Computed values

compound; symmetry; case; theory; remark; result
bare Mo(110); -; "reaction Hf(NMe2)4 → C8H23HfN4* + H* (by C-H scission; Hf(NMe2)4 = tetrakis(dimethylamido)hafnium) at a full inhibitor layer of butanal (bound by butanal → C4H7O* + ½ H2; 5.9 per nm²), 1.54 nm² cell"; rev-vdW-DF2//r²SCAN+rVV10; "not checked against measurements; a higher saddle may lie on the way"; "transition-state energy (relative to the separated reactants) 2.83 eV; activation barrier (from the adsorbed state) 3.35 eV; shift of the transition-state energy by the inhibitor (inhibited less uninhibited surface, each at its best site) 5.65 eV"
ZnGaInO4; P2/m, No. 10; vacancy on the gallium sublattice, ordered cation arrangement, net magnetization 1 μB (q = -2), 0 μB (q = -3); HSE06 + one-dimensional multiphonon theory; "one charge is never the lowest (negative U); the same atoms are lower as another defect; the carrier changes its orbital on the way; other routes probably dominate; such values missed their lab check badly, and real capture can be far faster"; "direct multiphonon capture cross-section at 300 K (electron capture at charge -2) 3.6e-20 cm²; direct multiphonon capture cross-section at 150 K (electron capture at charge -2) 6.7e-21 cm²; direct multiphonon capture cross-section at 450 K (electron capture at charge -2) 7e-20 cm²; direct multiphonon capture coefficient at 300 K (electron capture at charge -2) 8.3e-13 cm³/s; activation energy of the capture cross-section near 300 K (electron capture at charge -2) 0.05 eV"
zinc blende BP; F-43m, No. 216; substitutional molybdenum impurity at the boron site, charge state +1, 2 unpaired electrons; PBEsol; from a small supercell, whose images affect the defect strongly; "distance from Mo to P (the 4 nearest P) 2.25 Å; stretching force constant between Mo and P (the 4 nearest P) 16.7 eV/Å²"
reaction of adsorbed N2H4 with adsorbed Cl to form adsorbed NH2NH and HCl on the N-terminated (10-11) surface of ε-TaN; -; -; rev-vdW-DF2; "this method missed its lab check; probably too high; only an estimate, as no saddle converged; a reactant or product has no intact minimum"; activation barrier from the separately adsorbed reactants 1.91 eV
3-atom Rh cluster on β-Si3N4(0001) with 6.0 Si-H and 6.0 NH per nm²; -; lowest energy found, reactions with the surface allowed; rev-vdW-DF2; "the same calculation in r2SCAN+rVV10 missed its lab check; it reacts with the surface, and a lower structure may well be missing"; "binding energy per atom against isolated adatoms (positive if bound) 1.05 eV; energy per atom relative to the bulk metal 1.78 eV; binding energy per atom against free atoms (positive if bound) 4.33 eV"
the gas-phase reaction TiCp2Et2 → TiCp2HEt + C2H4; -; -; CCSD(T)//PBE0-D3(BJ); not checked against measurements; reaction enthalpy at 298 K 92.6 kJ/mol
an adatom of Ni on free-standing monolayer 1T-SnS2; -; -; dielectric-dependent range-separated hybrid r²SCAN; such values missed their lab check; "transition level above valence band (+1/0) 2.04 eV; transition level below conduction band (+1/0) 1.55 eV; transition level relative to the vacuum level (+1/0) -5.99 eV; transition level above valence band (0/-1) 3.32 eV; transition level below conduction band (0/-1) 0.27 eV; transition level relative to the vacuum level (0/-1) -4.71 eV"
dissociative electron attachment to gas-phase SbClBr2 yielding Br⁻ and SbClBr; -; -; B2GP-PLYP-D3(BJ)//ωB97X-D3(BJ); not checked against measurements; thermochemical threshold energy at 0 K -0.47 eV